Simulation summary

| compound | symmetry | case | theory | remark | work function [eV] |
|---|---|---|---|---|---|
| TiBi2 | I4/mcm | (101) surface, 6.7 Å film | DFT (r2SCAN) | - | 4.19 |
| CoAgCu5 | R3m | (11-20)-oriented surface, 3.9 Å thick film | DFT (r2SCAN) | - | 4.38 |
| RuNi4Al5 | P4/mmm | (1 1 0)-oriented surface, 8.3 Å thick film | DFT (r2SCAN) | - | 4.82 |
| V4Mo5 | C2/m | (1 1 0)-oriented surface, 14.9 Å thick film | DFT (r2SCAN) | - | 3.99 |
| Mo2Zn | - | (10-10)-oriented film, approximately 12 Å thick, {211} in cubic notation, with tungsten replacing the outermost molybdenum | DFT (PBEsol) | - | 4.19 |
| MgPtGa3 | I4mm | (1 0 0)-oriented surface, 3.8 Å thick film | WC | doubtful | 3.75 |
| Ga5Ge | Cmmm | (010) surface, 11.9 Å film | DFT-LDA | - | 4.49 |
| CoCu2Al8 | C2/m | (001) surface, 14.9 Å film | MS-B86bl | - | 4.18 |